DFT results

compound; symmetry; method; remark; top optical phonon [cm⁻¹]
HfMg₂O₄; C2/m; r2SCAN; without LO-TO splitting; 745